Calculated properties

According to DFT (r2SCAN), the hcp Ru(0001) / 1 atomic plane of rock-salt TiN(001) / hcp Ru(0001) junction (listed from the bottom up, matched at 16:11:16 surface cells, strained by up to 2.1%, each crystal's close-packed rows turned from the last one's by 4° then 4°) (remark: this method missed its lab check; an idealized interface; a layer is distorted or partly rebuilt; a lower structure may exist) has a work of adhesion between the TiN and the upper Ru of 2.41 J/m².
At the transition-state theory on r2SCAN+rVV10 level, one HF molecule on free-standing graphene with a divacancy whose 4 rim atoms are replaced by O (remark: not checked against measurements; rough, by a factor of ten or more; no tunnelling) shows a log10(k/s⁻¹) for crossing the permeation barrier, per pore, from the gas at 1 bar and 25 °C of -48.1, a log₁₀ of the preexponential factor A in s⁻¹ for crossing the membrane, per opening, from gas at 25 °C and 1 bar of 3.3, a log10(k/s⁻¹) for crossing the permeation barrier, per pore, from the gas at 1 bar and 400 °C of -18.8 and a log₁₀ of the preexponential factor A in s⁻¹ for crossing the membrane, per opening, from gas at 400 °C and 1 bar of 4.0.
According to hybrid DFT (HSE06), a three-coordinate Si site (bonded to 2 Si and 1 O) close to the interface in the Si(001)/nitrided SiO2 IL/HfO2 stack (0.4 Å into the Si from interface 1, the upper (001) face of Si against SiO2, Fermi level at the VBM of Si, against H2 molecules) (remark: one site in one model; not checked against measurements) has a defect formation energy from the H-passivated site, charge state +1 of 1.07 eV, a defect formation energy from the H-passivated site, charge state 0 of 1.36 eV and a defect formation energy from the H-passivated site, charge state -1 of 2.48 eV.
At the optB88-vdW//rev-vdW-DF2 level, the step NH* + O* → OH* + N* on the (211) facet of Rh (remark: not checked against measurements) shows a reaction energy E_rxn, non-interacting separate adsorbates of -0.23 eV.
At the rev-vdW-DF2 with spin-orbit coupling level, the MoS2/Ga2S3 heterobilayer with polar α-In2Se3-type Ga2S3 (2×2 on √3×√3 cells, rotated by 30°, the polar layer strained to fit, as the polar layer's dipole switches from away from MoS2 to toward it) (remark: not checked against measurements) shows a change in the valence band discontinuity ΔE_v (MoS2 minus polar layer) of -1.308 eV and a shift in mean atomic-site electrostatic potential of MoS2 with respect to that of the polar layer of 1.299 V.
According to PBEsol ΔSCF on r2SCAN+rVV10 geometries, a C atom (in C7H9Ru; bonded to 3 H and C) of the adsorbed product of the step O-H* + Ru(EtCp)2 → O-Ru(EtCp)* + EtCpH on hydroxyl-covered monoclinic HfO2(-111) with OH densities of 2.3 nm⁻² (terminal) and 2.3 nm⁻² (bridging) (coverage 0.76 per nm²) (remark: not checked against measurements; the product may have lower forms) has a core-level C 1s binding-energy shift (relative to C bonded to 3 H and C in gaseous Ru(EtCp)2) of -0.51 eV.
According to ωB97M-V//r2SCAN+rVV10, AlMe2Cl adsorbed on InP(100)-(2×2), ending in P dimers with one H each (coverage 0.72 per nm², reacted: split into AlCH3Cl (on P) and CH3 (on P), 1 Al-C bond opened) (remark: not checked against measurements; counts from the monomer, though the vapour can be largely dimers; other products may be lower) has a reactive adsorption energy from the gas (negative if exothermic) of -2.19 eV.
According to LAK on r2SCAN geometries, an O atom (bonded to 2 Ga and 1 Zn; 1.80 Å from the defect) at interstitial H (charge -1; as a hydroxyl; nearest metals Zn at 2.5 Å, Zn at 2.5 Å, In at 2.6 Å, Ga at 2.7 Å and Ga at 2.9 Å) in reduced-density amorphous InGaZnO4 (ρ = 5.53 g cm⁻³) (remark: such values missed their lab check; a learned potential made the glass; metals trap two of the electrons, and in HSE06 such forms are almost never as stable as charge +1) has a nuclear quadrupole coupling constant C_Q of ¹⁷O of 3.77 MHz.
According to r2SCAN-D4//PBE0-D3(BJ), the gas-phase reaction Fe(acac)3 + HF → FeF(acac)2 + Hacac (acac: acetylacetonato) (remark: not checked against measurements; a ground state's spin is unsure) has a ΔrH(298 K) of 4.4 kJ mol⁻¹.
According to DFT (r2SCAN), ruthenium (Ru) in #194 (in compression along [2-1-10], other stresses relaxed) (remark: past the first instability in r2SCAN) has a relative volume change at 14% compressive strain of -5.9 %, a relative volume change at 15.3% compressive strain of -5.3 %, a relative volume change at 16% compressive strain of -4.5 %, a relative volume change at 16.2% compressive strain of -4.2 %, a relative volume change at 16.5% compressive strain of -3.6 % and a relative volume change at 17% compressive strain of -2.5 %.
At the PBE0-D3(BJ)//ωB97X-D3(BJ) level, the gas-phase dissociative electron attachment e⁻ + Ga(allyl)Me2 → GaMe2⁻ + allyl (remark: not checked against measurements) shows a thermodynamic threshold energy at 0 K of 1.55 eV.
According to ωB97M-V/SMD//B3LYP-D4 with no outer waters, aqueous [La(C2H3O2)(H2O)8]²⁺ (tricapped trigonal prismatic, singlet, ligand bound by 1 carboxyl O; ligand, in any protonation state: acetate) has an ε_HOMO of -10.311 eV, an E_LUMO (possibly a diffuse state) of 0.279 eV, a solvation energy from a continuum solvent model of -938.6 kJ mol⁻¹ and a dipole moment relative to the centre of mass of 15.79 D.
According to rev-vdW-DF2, cyclo[CCHCHCHCHCH] adsorbed on Mo/N-terminated β-Mo2N(001) has a smallest bond length between C of the adsorbate and Mo of the surface of 2.16 angstrom, a smallest bond length between H of the adsorbate and Mo of the surface of 2.00 angstrom, a maximum C-C bond length within the adsorbate of 1.46 angstrom and a d(C–H) in the adsorbate of 1.16 angstrom.
According to rev-vdW-DF2//r2SCAN+rVV10, the etch step XeF2(g) → F (on 2 Cu) + XeF (on 2 Cu) (XeF2 breaking its Xe-F bond) on pristine Cu(110) surface (1.08 nm² cell) (remark: not checked against measurements) has an energy change from the separated reactants to the product of -2.35 eV.
At the scalar-relativistic ωB97M-V level, a pair of neutral F and Rb atoms in vacuum (lowest electronic state found, relative to the separate atoms) (remark: not checked against measurements) shows an interaction energy at a separation of 0.45 Å of 939.0 eV, an interaction energy at a separation of 0.5 Å of 700.5 eV, an interaction energy at a separation of 0.6 Å of 409.5 eV, an interaction energy at a separation of 0.7 Å of 240.6 eV, an interaction energy at a separation of 0.8 Å of 140.5 eV and an interaction energy at a separation of 0.9 Å of 82.94 eV.
At the DFT (r2SCAN) level, polar orthorhombic (Pca21) Hf0.5Zr0.5O2 with In on 18.8% of the cation sites and compensating vacancies on 4.69% of the O sites (stress-free, one quasi-random Hf13Zr13In6O61 cell, single domain, axis 1 the long one and 3 along the polarization as counted from fluorite) (remark: not checked against measurements; the polar phase is strongly distorted; a more distorted form of the stress-free polar phase is lower) shows a piezoelectric modulus d33 of -0.3 pm/V, a piezoelectric modulus d31 of -1.0 pm/V, a piezoelectric modulus d32 of -1.8 pm/V, a piezoelectric modulus d15 of -1.0 pm/V, a piezoelectric modulus d24 of 7.7 pm/V and a d33,f (clamped film, along c) of -1.27 pm/V.
At the PBEsol on HSE06 geometries level, substitutional P on the Al site in wurtzite aluminum nitride (charge +1, spin 1/2, about Cs symmetry, nucleus: Al with 4 N at 1.87 to 1.98 Å, 2.86 Å from the atom with the most spin, mean of 2 alike) (remark: this charge is never the stable one) shows a quadrupole coupling constant C_Q(²⁷Al) of 4.92 MHz and a Voronoi spin population of the atom of 0.046 electrons.
According to PBEsol + defect scattering theory, Ta at a substitutional site in gold (Au) in #225 has a specific residual resistivity (dilute limit) of 15.4 μΩ cm per at.%.
According to r2SCAN+rVV10, yttrium-doped wurtzite Al0.75Sc0.25N (8.33% of cation sites) ((0001) film at -1% biaxial strain, one quasi-random Al32Sc12Y4N48 cell) (remark: this method missed its lab check) has an ε_xx^∞ (x ⊥ c) of 5.03 and an ε∞ (E ∥ c) of 5.20.
At the transition-state theory on r2SCAN+rVV10 level, the reaction C4H11O3Si* + H* → C4H10 + H2O3Si* at a full inhibitor layer of butyltrihydroxysilane (bound by Si(nBu)(OH)3 + NH2* → SiC4H11O3* + NH3; 3.4 per nm²) on amorphous Si3N4 surface with 4.3 NH2 nm⁻² and 4.3 NH nm⁻² (1.16 nm² cell) (remark: this method missed its lab check on layers' densities and losses; its edge-sharing tetrahedra may be unusually reactive; one patch of a glass that a learned potential made; the slab has a lower form) shows a log10 of the net rate per site in s⁻¹ at 150 °C, ignoring competing reactions of -22.6, a log10 of the net rate per site in s⁻¹ at 250 °C, ignoring competing reactions of -15.9, a log10 of the net rate per site in s⁻¹ at 350 °C, ignoring competing reactions of -11.4 and a log10 of the net rate per site in s⁻¹ at 450 °C, ignoring competing reactions of -8.1.
According to CCSD(T)//PBE0-D3(BJ), the gas-phase reaction SeMe(OEt) → SeMe + OEt (remark: not checked against measurements) has a BDE_298 of 226.2 kJ mol⁻¹.
At the RPBE//r2SCAN+rVV10 level, the etch step (*Si)SiCl3 + HCl(g) → *SiH + SiCl4(g) (HCl breaking the last Si-Si back bond; once the site has reacted with 2 Cl2) on Si0.5Ge0.5(100)-(2×1) surface, each dimer atom capped by one Cl (1.22 nm² cell) (remark: not checked against measurements; includes the strain of a crowded layer; one random arrangement of the alloy) shows an adsorption energy E_ads prior to reaction, with negative values for exothermic adsorption of 0.05 eV.
At the RPBE//r2SCAN+rVV10 level, the reaction CH3* + H* → CH4(g) (recombinative desorption) at neighbouring atoms of two dimers in one row (Si-CH3 and Si-H) on Si(001) 2×1 surface without co-adsorbates (2.36 nm² cell) (remark: not checked against measurements) shows an E_rxn to fully separated products of 1.00 eV, a pre-desorption reaction energy (to adsorbed products) of 1.08 eV and an E_des of the gaseous product of -0.08 eV.
At the DFT (r2SCAN) level, substitutional N on the O site in rhombohedral LAO in #167 (in its lowest form at each charge) (remark: rough, as the host's stress is far from linear; not checked against measurements) shows a relaxation volume at charge +3, Fermi level at the top of the valence band of 13.8 Å³, a relaxation volume ΔV_rel of the +3 charge state, Fermi energy at the conduction band edge of 11.0 Å³, a dΔE_f/dε for (001) in-plane biaxial strain (positive in tension), q = +3, ε_F = 0 at the VBM of -322 meV/%, a minimum ∂E_form/∂ε over orientations, uniaxial tension along [100] with lateral relaxation, charge state +3, Fermi level at E_v of -129 meV/% and a max. dE_f/dε over orientations (uniaxial stress ∥ [100], tensile ε > 0, q = +3, E_F = E_VBM) of 3 meV/%.